Calculated properties

reaction Ru(dmbd)(CO)3* → Ru(dmbd)(CO)2* + CO* on Ru(10-15) precovered with 11.8 H per nm², 1.69 nm² cell, dmbd: 2,3-dimethylbutadiene by harmonic transition-state theory on r2SCAN+rVV10//rev-vdW-DF2 (remark: the same calculation in rev-vdW-DF2 missed its lab check on clean surfaces' barriers; may be too fast, as any rise to the separated fragments isn't counted) → log10 γ (reaction probability per gas-phase collision with the surface, no blocking by the layer, 300 °C) 0.0
clean AlN(10-10), surface Al atom (bonded to 3 N, and to Cl of the adsorbate; level with the adsorbate-free surface's top heavy atom; one of 2 alike) beside the adsorbed product of the step Si2Cl6 → SiCl3* + SiCl3* (SiCl3 = trichlorosilyl), coverage = 1.08/nm2 by PBEsol ΔSCF on r2SCAN+rVV10 geometries (remark: its lab check passed, but had no case like this; the product may have lower forms) → Al 2p3/2 binding energy shift relative to the substrate peak 0.43 eV
cubic Sc2O3 [Ia-3], W migration by the interstitial mechanism, path: the lowest for long-range travel, charge +2 by HSE06 (remark: the supercell may bias an open shell's anisotropy; not checked against measurements) → lowest principal component of the activation elastic dipole tensor, transition state minus the orientation average of the ground state (positive if the crystal expands) -14.3 eV, second-largest eigenvalue of the migration dipole tensor P<sub>sad</sub> − ⟨P<sub>gs</sub>⟩, ground state averaged over its orientations, positive sign for dilation 0.8 eV, largest principal value of the saddle-point elastic dipole tensor relative to the orientationally averaged ground-state dipole tensor (positive for lattice expansion) 7.7 eV
a-GaZnO (Ga:Zn = 2:1), Ga atom (bonded to 4 O; 3.39 Å from the defect) at an O vacancy (charge +2; the missing O was bonded to 2 Ga and 1 Zn; nearest metals Ga at 1.9 Å, Ga at 2.1 Å, Zn at 2.5 Å, Ga at 3.4 Å and Ga at 3.5 Å) by r2SCAN (remark: not checked against measurements; a learned potential made the glass; without the cell's charged background, about 0.2 eV higher per unit of positive charge; with the core hole its sign may differ) → initial-state chemical shift of the Ga 1s binding energy from its mean in the defect-free film 0.74 eV, initial-state gallium 1s core-electron binding energy minus that of the same atom without the defect 0.44 eV
one Br atom + pristine monolayer graphene (free-standing) by r2SCAN+rVV10 (remark: r2SCAN+rVV10 missed the one such barrier measured; bonds of the sheet break open; the atom probably desorbs more easily than it passes) → penetration barrier through the sheet from the landing site 14.97 eV
amorphous In-Ga-Zn oxide (In:Ga:Zn = 1:3:2), Ga atom (bonded to 4 O at 1.80 to 1.89 Å), defect-free, quenched sample 6 by HSE06 on r2SCAN geometries (remark: such values missed their lab check; a learned potential made the glass) → ⁷¹Ga quadrupolar coupling constant C_Q -17.8 MHz
amorphous Al<sub>2</sub>O<sub>3</sub> capped with amorphous ZrO<sub>2</sub>, Zr atom (bonded to 6 O at 2.02 to 2.27 Å; 4.2 Å from the defect's centre; 4.9 Å into the amorphous ZrO2 from the interface) at interstitial H (charge +1; 2.4 Å into the amorphous ZrO2 from the interface) in a stack by PBEsol ΔSCF on HSE06 geometries (remark: atoms' shifts narrowly missed their lab check; one small model of the interface) → Zr 3d core-level shift relative to the same atom in the defect-free structure 0.12 eV, initial-state contribution to the Zr 3d core-level shift relative to the same atom without the defect 0.12 eV, final-state contribution to the Zr 3d core-level shift relative to the same atom without the defect 0.00 eV
Pt-Al compound Pt<sub>2</sub>Al<sub>3</sub> [P-3m1], unsupported Ø 1.18 nm nanowire with [2-1-10] axial orientation, made, periodic Al<sub>17</sub>Pt<sub>12</sub> cell of 29 atoms, current parallel to the wire, at 300 K by PBEsol on rescaled r2SCAN geometries (remark: not checked against measurements; partly reconstructed from the ideal cut) → G<sub>ball</sub> (ΔE<sub>F</sub> = -0.2 eV) 6.72 G₀, G<sub>ball</sub> (ΔE<sub>F</sub> = -0.1 eV) 6.09 G₀, G<sub>ball</sub> (ΔE<sub>F</sub> = +0.1 eV) 5.56 G₀, G<sub>ball</sub> (ΔE<sub>F</sub> = +0.2 eV) 5.55 G₀
tetragonal strontium titanate [I4/mcm], point defect Os<sub>Ti</sub>, charge -1, spin 1/2, about C4h symmetry by r2SCAN on HSE06 geometries (remark: some of the distortion may be the host's own) → N↑ − N↓ summed over all O atoms 0.32 electrons, N↑ − N↓ summed over all Os atoms 0.73 electrons, N↑ − N↓ summed over all Sr atoms 0.00 electrons, N↑ − N↓ summed over all Ti atoms -0.04 electrons
wet-etch cleavage of the Sn–O linkage of Sn(OH)<sub>3</sub>–OIn(OH)<sub>2</sub>(H<sub>2</sub>O) by HF<sub>2</sub>⁻ in water, a cluster model of an oxide of In, Ga, Zn or Sn such as IGZO or ITO, 3 additional explicit waters, etchant concentration 1 mol/L, via initial coordination of the entering group to the metal by ωB97M-V/C-PCM//B3LYP-D4 (remark: this method missed its lab check; the metal has fewer neighbors than in many solids, so may react far more easily than its film; the metal may hold too few waters; ωB97M-V's barriers on metals are below measured ones; forms with a further bridge, which can be much lower, were left out) → free energy of activation ΔG<sub>act</sub> (25 °C, max. rise from reactants or any prior minimum) 75.3 kJ mol⁻¹, log₁₀(k<sub>TST</sub>/s⁻¹) per bond (25 °C, [etchant] = 1 M) -0.4
hydroxylated α-Al2O3(1-102), with 4.1 terminal OH and 4.1 bridging OH per nm², surface Al atom (bonded to 5 O, and to Cl of the adsorbate; 1.6 Å below the adsorbate-free surface's top heavy atom) beside reacted SiH2Cl2 (split into ClH2Si (on O) and Cl (on Al)), coverage 0.82 per nm² by PBEsol ΔSCF on r2SCAN+rVV10 geometries (remark: its lab check passed, but had no case like this; other products may be lower) → Al 2p3/2 binding energy shift relative to the substrate peak 0.31 eV
amorphous SiO2 with 4.1 F per nm², etch step (*O)SiF3 + CF3(g) → *OCF3 + SiF3(g) (CF3• breaking the last Si-O back bond, from the O side; once the site has reacted with 1 HF), at a site where one Si atom starts bonded to F at 1.56, F at 1.56, F at 1.57, O at 1.60 Å, 1.45 nm² cell by transition-state theory on ωB97M-V//r2SCAN+rVV10 with a CCSD(T) cluster correction (remark: this method missed its lab check on barriers; one patch of a glass that a learned potential made; one site of one small amorphous model; semilocal DFT tends to lower or remove radicals' barriers; the surface is metastable, as it has a lower form) → log10 of the rate per vacant site in s⁻¹ for barrier crossing from the gas phase, 1 Torr and 25 °C -44.0, log10 of the rate per vacant site in s⁻¹ for barrier crossing from the gas phase, 1 Torr and 250 °C -24.5, log10 of the rate per vacant site in s⁻¹ for barrier crossing from the gas phase, 1 Torr and 600 °C -13.9, log10 of the first-order rate constant in s⁻¹ for reaction of the adsorbed reactant at 25 °C -35.6, log10 of the first-order rate constant in s⁻¹ for reaction of the adsorbed reactant at 250 °C -15.3
H-terminated Si(100)-(2×1) (one H per dimer atom), band of the C-C stretch of CH bonded to two C (mixed with the bend of CH bonded to two C; the 3rd highest in wavenumber of 4 such; one mode per cell) at the reacting site after the step Si-H* + SiPh(OMe)3 → Si-SiPh(OMe)2* + MeOH, 1.2 nm² supercell by r2SCAN+rVV10 (remark: the product may have lower forms) → harmonic frequency 1325 cm⁻¹
amorphous mixed oxide of indium, gallium and zinc in the atomic proportions 3:2:1, O atom (bonded to 4 In; 2.48 Å from the defect) at an O vacancy (charge +2; the missing O was bonded to 4 In; nearest metals In at 2.2 Å, In at 2.4 Å, In at 2.5 Å, In at 2.5 Å and In at 3.0 Å) by HSE06 on r2SCAN geometries (remark: such values missed their lab check; a learned potential made the glass) → ¹⁷O quadrupole coupling constant (C_Q) -3.28 MHz
niobium carbide [Fm-3m], manganese diffusion by exchange with a vacancy, substitutional on the Nb site, paired with V_Nb by PBEsol on r2SCAN geometries (remark: not checked against measurements; the ideal crystal is unstable in this method; activation energies built on it missed their lab check) → 3D migration barrier 4.52 eV, highest transition-state energy among the impurity hops, referenced to the ground-state impurity–vacancy complex 2.39 eV
a shorted capacitor of tetragonal (P4mm) PbZr0.5Ti0.5O3 (001) between Rh(001) electrodes, 16 cation planes thick, ending in (Zr,Ti)O2 below and PbO above, ordered alloy, fcc Rh strained to fit the film, single domain, at the bottom electrode by TASK on r2SCAN+rVV10 geometries (remark: the same calculation in r2SCAN+rVV10 missed its lab check; the electrode is strained by up to 6.0%; an interface reacted; includes any change in the interface's bonding) → change in electron Schottky barrier height on polarization reversal (P away from minus toward the electrode) 0.87 eV
crystalline InGaZnO<sub>4</sub> (R3m) at a substitutional Ta doping level of 1.4×10²¹/cm³ (Ga-site fraction 11.1%), layered crystal, Ga and Zn never sharing a layer, neutral dopant supercell, cell not relaxed after doping (undoped r2SCAN lattice), m site by r2SCAN (remark: not checked against measurements; another form is close in energy, and other methods may prefer it) → ⟨Δa/a⟩ expected on full cell relaxation 0.773 %, c-axis lattice strain upon cell relaxation 0.509 %, strain ⊥ c expected on cell optimisation 0.905 %, lattice strain Δa/a<sub>0</sub> normalised by the number of dopant atoms per unit volume 5.67 Å³, calculated band gap change due to dopant-induced lattice strain alone -0.083 eV
gaseous MnO(OH), name: hydroxooxomanganese by G0W0@ωB97X-D3(BJ)//ωB97X-D3(BJ) (remark: not checked against measurements; spin-contaminated) → electron binding energy of occupied level 7, numbered downward from the highest with degenerate levels taken together 13.1 eV, electron binding energy of occupied level 8, numbered downward from the highest with degenerate levels taken together 13.4 eV, electron binding energy of occupied level 9, numbered downward from the highest with degenerate levels taken together 13.5 eV, electron binding energy of occupied level 10, numbered downward from the highest with degenerate levels taken together 13.6 eV, electron binding energy of occupied level 11, numbered downward from the highest with degenerate levels taken together 14.2 eV, electron binding energy of occupied level 12, numbered downward from the highest with degenerate levels taken together 16.6 eV
ZrO<sub>2</sub> (polar orthorhombic Pca2₁) doped with Sc on 12.5% of the cation sublattice and charge-balanced by vacancies on 3.12% of O sites, uniform switching through the tetragonal structure, (111) film, ε<sub>biax</sub> = 0%, one quasirandom Zr<sub>28</sub>Sc<sub>4</sub>O<sub>62</sub> cell by r2SCAN+rVV10 (remark: this method missed its lab check; the polar phase is strongly distorted; real films switch at far lower fields) → intrinsic coercive field from the maximum slope of the switching path, forward 5.7 MV/cm, intrinsic coercive field from the maximum slope of the switching path, backward 4.9 MV/cm
interstitial-type O defect near the boundary of non-crystalline HfO<sub>2</sub> on non-crystalline InGa<sub>3</sub>Zn<sub>2</sub>O<sub>8</sub>, in a-HfO<sub>2</sub>, 0.0 Å from interface 2, bonded to 2 O when q = +2 and to 2 Hf + 1 In + 1 Zn when q = -2 by HSE06 (remark: one site in one model; a metastable level; includes a wider rearrangement of the stack; the defect moves or rebonds away from this site; not converged with the cell's size; this method missed its lab check; includes rebonding) → ΔQ (0/-1) 27.5 amu^½ Å
perovskite BaZrO<sub>3</sub> with 2 Zr replaced by Hf in a supercell of 8 formula units, one quasi-random cell, stress-free, space group Cmcm by r2SCAN+rVV10 (remark: not checked against measurements; its symmetry isn't settled) → average Ba bond length 2.960 Å, shortest nearest-neighbour bond length at Ba sites 2.930 Å, effective CN of Ba atoms 12.0, maximum displacement of barium atoms from their ideal sites 0.01 Å, average Hf bond length 2.087 Å, shortest nearest-neighbour bond length at Hf sites 2.083 Å
Ru-Ti compound RuTi [Pm-3m], one Cl atom captured by the Ti monovacancy, Cl coordinated by 8 Ru and 5 Ti, vacancy formation energy included, Cl referenced to Cl<sub>2</sub> gas and removed Ti to elemental Ti by r2SCAN+rVV10 on rescaled r2SCAN geometries (remark: not checked against measurements) → solution energy without ZPE correction 4.58 eV, dissolution energy with r2SCAN zero-point correction 4.59 eV
amorphous In2O3, O atom (bonded to 4 In; 2.91 Å from the defect) at interstitial H (charge -1; as a hydroxyl; nearest metals In at 2.5 Å, In at 2.6 Å, In at 2.7 Å, In at 2.8 Å and In at 2.9 Å) by LAK on r2SCAN geometries (remark: such values missed their lab check; a learned potential made the glass; it may ionize in a larger cell; metals trap two of the electrons, and in HSE06 such forms are almost never as stable as charge +1; includes a lasting rearrangement of the glass) → ¹⁷O quadrupole coupling constant (C_Q) 1.67 MHz
bare HfO<sub>2</sub>(-111) in the monoclinic phase, reaction SiH3(NiPr2) → SiH3* + NiPr2* (dissociative adsorption), 1.31 nm² surface cell by r2SCAN+rVV10 → vacuum-aligned highest occupied eigenvalue of the initial slab -6.86 eV, lowest unoccupied energy level of the starting slab with respect to vacuum -2.34 eV, outward dipole moment of the cell at the transition state relative to the unreacted surface 0.11 e Å